Simulation summary

Task: estimate the r²SCAN result for SrNF (No. 12).
Answer: elastic constant C44 35.9 GPa, elastic constant C55 48.2 GPa, elastic constant C66 31.1 GPa, elastic constant C15 -17.2 GPa, elastic constant C25 2.5 GPa and elastic constant C35 -4.1 GPa